Calculated properties

| Formula | Symmetry | Case | Theory | Density of states N(E) averaged over approximately E_F ± 0.2 eV [states/eV per atom] | Largest local magnetic moment (spin contribution) [μ_B] |
|---|---|---|---|---|---|
| MgVN2 | R-3m, no. 166 | (11-20) surface, film thickness 4.3 Å | GGA-PBEsol | 0.312 | 0.000 |